Simulation summary

wurtzite ZnO (P63mc), In on Zn's site, with the pure elements as reservoirs; r2SCAN with HSE06 band edges (remark: not checked against measurements); formation energy with the Fermi level at midgap: -0.54 eV; stable charge state q at midgap EF: 1 e
a-SiO₂ with an OH site density of 4.1 sites/nm², reaction O-H* + Hf(OiPr)4 → O-Hf(OiPr)3* + iPrOH (Hf(OiPr)4 = tetraisopropoxohafnium), 1.45 nm² cell; r2SCAN+rVV10 (remark: not checked against measurements; one patch of a glass that a learned potential made; the slab has a lower form); energy of the adsorbed products relative to the separated reactants: -2.14 eV; ΔE_rxn (separated reactants → separated products): -1.20 eV; energy of desorption of the volatile product: 0.94 eV
the reaction HCl* → Cl* + H* on Cu(111); harmonic transition-state theory on rev-vdW-DF2 (remark: this method missed its lab check on barriers); log10 k_fwd (s⁻¹) at 200 °C: 10.5; log10 k_fwd (s⁻¹) at 300 °C: 10.8; log10 k_fwd (s⁻¹) at 400 °C: 10.9; log10 kb (s⁻¹ per site, unit coverages) at 300 °C: 2.9; log10 of the reactive sticking coefficient at 300 °C: -1.2
gas-phase dissociative ionization e⁻ + PdH(acac) → PdH + acac⁺ (rearranged) + 2 e⁻, acac: acetylacetonato; ωB97M-V//ωB97X-D3(BJ) (remark: not checked against measurements); 0 K thermochemical threshold energy: 10.69 eV
bare (0001) face of ruthenium, reaction Hf(NMe2)4 → C8H23HfN4* + H* (by C-H scission; Hf(NMe2)4 = tetrakis(dimethylamido)hafnium) at a full inhibitor layer of benzenethiol (bound by PhSH → C6H5* + S* + ½ H2; 1.9 per nm²), 1.57 nm² cell; r2SCAN+rVV10 (remark: the inhibitors move aside, over an unknown barrier); reacting C···H separation at the transition state: 1.53 Å; reacting H···Ru separation at the transition state: 2.17 Å; reacting C···Ru separation at the transition state: 3.47 Å
Hf(NH₂)(HF)F adsorbed on the Hf/N-terminated HfN(100) surface; rev-vdW-DF2 (remark: the program warned about an electronic state; some starts fell apart, so it may be short-lived); d(Hf–N) in the adsorbate: 2.15 Å; d(N–H) in the adsorbate: 1.03 Å
amorphous oxide of In and Ga in the atomic ratio 3:1, O atom (neighbours In at 2.08 Å (which has 4 O), In at 2.09 Å (5 O), In at 2.63 Å (6 O); 3.28 Å from the defect) at an O vacancy (charge 0; the missing O was bonded to 3 In and 1 Ga; nearest metals In at 1.9 Å, In at 2.2 Å, In at 2.5 Å, Ga at 3.1 Å and Ga at 3.5 Å), 1 eV broadening, energy scale calibrated to ZnO's measured peak; r2SCAN with a full core hole (remark: not checked against measurements; a learned potential made the glass; it may ionize in a larger cell; includes a lasting rearrangement of the glass); O K-edge σ_abs at peak 1 of 2: 0.65 Mb; O K-edge XAS peak cross-section (peak 2 of 2): 0.72 Mb
Rh(CH₂CHCH₂)₃ on CO-precovered Rh(111) (5.7 CO/nm²), 1.57 nm² cell; r2SCAN+rVV10//rev-vdW-DF2 (remark: the same calculation in rev-vdW-DF2 missed its lab check on clean surfaces; the slab's lower magnetic state isn't used); chemisorption or physisorption energy (negative if bound): -2.71 eV
amorphous oxide with a metal composition of In:Ga:Zn = 5:1:3, Zn atom (neighbours O at 1.87, 2.02 and 2.31 Å; H at 1.60 Å; nearest metal Zn at 2.88 Å; 1.6 Å from the defect) at an O vacancy holding one H (charge +1; as H on metal; the missing O was bonded to 3 In and 1 Zn; nearest metals Zn at 1.8 Å, In at 2.2 Å, In at 2.3 Å, In at 2.5 Å and In at 3.6 Å); LAK on r2SCAN geometries (remark: such values missed their lab check; a learned potential made the glass); ⁶⁷Zn quadrupolar coupling constant C_Q: 39.2 MHz; ηQ: 0.70
Sc:ZrO₂ in the antipolar Pbca phase, 12.5 cation% Sc, with compensating V_O on 3.12% of O sites, stress-free, one quasi-random Zr28Sc4O62 cell; DFT (PBEsol) (remark: not checked against measurements); pseudocubic short-axis length: 5.033 Å; bpc (apc ≤ bpc ≤ cpc): 5.098 Å; max(apc, bpc, cpc): 5.206 Å
Si solute atom at the [11̄0]-axis Σ3 symmetric tilt CSL boundary on the (111) plane of bcc Mo, one solute atom per 0.69 nm²; r2SCAN meta-GGA (remark: only its sign was checked against measurements); Rice-Wang change in work of separation per solute atom, solute left in its as-cleaved position (negative if embrittling): 0.28 eV; change in ideal work of separation per area, solute remaining where cleavage leaves it: 0.07 J/m²
the reaction SiHF* → SiH* + F* on Si-terminated NbSi2(10-12); r2SCAN+rVV10//rev-vdW-DF2 (remark: not checked against measurements; the surface itself rearranges); ΔrE for separately adsorbed species: -0.18 eV
zinc blende SiGe, gallium incorporated on the silicon sublattice neighboring a silicon-site vacancy (Ga_Si–V_Si), an ordered alloy, net spin 0 μB at charge -1 and 1 μB at charge -2; r2SCAN meta-GGA (remark: the same atoms are lower as another defect; the spin is unsure; the pair isn't bound at some charges; such barriers missed their lab check, and real ones can be far lower); Marcus activation energy for electron capture by the defect in charge state -1: 0.15 eV; Marcus-theory energy barrier to hole capture, initial charge -2: 0.78 eV
manganese on the Si sublattice at the Σ11 (113)[11̄0] symmetric tilt grain boundary in fluorite CoSi₂, 1.07 solute atoms per nm²; DFT (PBEsol); magnetic moment of the Mn solute: 3.21 μB
unimolecular decomposition of the isolated, weakly bound C₂F₅CH₂OH⁻ complex to CF₃CF₂CH₂O⁻ and atomic H, parent molecule: 2,2,3,3,3-pentafluoro-1-propanol; ωB97M-V//ωB97X-D3(BJ) (remark: not checked against measurements); 0 K dissociation energy: 2.07 eV
reaction Ir(MeCp)* + O* → Ir* + cyclo[C(CH3)(O)CHCHCHCH]* on Ir(111); harmonic transition-state theory on rev-vdW-DF2 (remark: this method missed its lab check on barriers; the saddle is only one stage's, and another may be higher; a much lower path may exist; DFT didn't follow the whole path); log₁₀(k1/s⁻¹), forward step, per site with θ = 1 for each adsorbed reactant, T = 200 °C: -8.9; log₁₀(k1/s⁻¹), forward step, per site with θ = 1 for each adsorbed reactant, T = 300 °C: -5.3; log₁₀(k1/s⁻¹), forward step, per site with θ = 1 for each adsorbed reactant, T = 400 °C: -2.8; log10 kb (s⁻¹ per site, unit coverages) at 300 °C: 6.2
O interstitial in amorphous In-Zn-O (In:Zn = 1:1); r2SCAN meta-GGA (remark: a learned potential made the glass; not checked against measurements, and a related check on crystals missed); site-to-site variation (standard deviation) of the 0/-2 defect level: 0.14 eV; standard deviation over sites of the (0/-2) transition level above the valence band maximum: 0.16 eV
gaseous InF3(thf), thf: tetrahydrofuran; PBE0-D3(BJ); shortest In–F bond distance between the central atom and a ligand: 1.937 Å; max. In-F bond length (central atom to ligand): 1.949 Å; In-O internuclear separation (center-ligand): 2.200 Å; q_IAO of the central In: 1.63 e; q_Bader(In), central atom: 2.09 e
an O vacancy near the interface of amorphous Al2O3 on β-Ga2O3(-201), 4.4 Å into the amorphous Al2O3 from interface 2, at a site bonded to 3 Al; r2SCAN meta-GGA (remark: one site in one model; one charge is only metastable; a nearby site is lower; a lower state of another sort isn't counted; a lower structure may be missing; the same calculation in HSE06 missed its lab check); (+2/+1) trap energy level above the β-Ga₂O₃ valence band (ET − EV): 3.12 eV
reaction ScBr* → Sc* + Br* on Al/Sc-terminated Al3Sc(111) precovered with 13.8 Al per nm², 1.16 nm² cell; RPBE//rev-vdW-DF2; forward barrier Ea,fwd, referenced to the adsorbed reactant: 1.53 eV; reverse activation energy relative to the separately adsorbed products: 0.06 eV; transition-state destabilization relative to the clean surface, both energies referenced to the gas (positive = less stable): 0.66 eV
fluorine interstitial at the coincident-site interface joining Al₃Sc(111) to the O-terminated α-quartz-type SiO₂(0001) face, one solute atom per 0.87 nm², matched at 3:4 surface cells, rotated by 30°, SiO2 strained by 1.7% and 1.7%; r2SCAN meta-GGA (remark: this method missed its lab check; an idealized interface, with no sites tried inside the SiO2; the partner has distorted; a lower structure may exist; the conductor would break within itself first; the fracture surfaces are metastable; the bare oxygen-rich face may have a lower form); Rice-Wang ΔW_sep per solute, solute retained on the cleaved Al₃Sc surface (< 0 embrittling): 0.38 eV; ΔW_sep/A, solute on the Al₃Sc fracture surface: 0.07 J/m²
one excess H2O in molecular or dissociated (2 OH) form in a-InGaZnO₄ with its density lowered to 5.24 g/cm³, charge 0, as two hydroxyls, with O bonded to Ga at 1.97 Å, Zn at 2.06 Å, In at 2.42 Å, and O bonded to Ga at 1.96 Å, Ga at 1.98 Å; r2SCAN meta-GGA (remark: a learned potential made the glass); harmonic frequency of the defect's highest localized mode with the host clamped: 3697 cm-1; mean Bader atomic charge QB of the specified O atoms: -1.27 e
Al-site Mo at the [11̄0] symmetric tilt Σ3 (111) grain boundary in CsCl-type RuAl, substituting on the most compressed Al site, one solute atom per 0.62 nm²; r2SCAN meta-GGA (remark: not checked against measurements); segregation energy relative to a substitutional site in bulk RuAl (negative = favorable segregation): 0.51 eV
AlN (P6₃mc, No. 186), (101̄0) inversion domain boundary with the IDB* structure, with 2×10²⁰ free electrons per cm³; r2SCAN meta-GGA (remark: not checked against measurements); planar fault energy: 243 mJ/m²